compound & symmetry & system & theory & E$_f$ [eV] \\
\hline
C$_2$TaZr & R$\bar{3}$m, #166 & neutral point defect V$_{C}$, supercell size: 28 atoms, reference: pure elements & PBE & 0.74 \\